First-principles data

DD-PBE0 on HSE06 geometries predicts that Ni_i in gallium mononitride (charge +1, spin 1/2, about Cs symmetry, nucleus: Ga with 4 N at 1.90 to 2.10 Å and 1 Ni at 2.31 Å, 2.31 Å from the atom with the most spin, mean of 2 alike) (remark: the sign means little, as η is near 1) has a ⁶⁹Ga quadrupolar coupling constant C_Q of 33.7 MHz.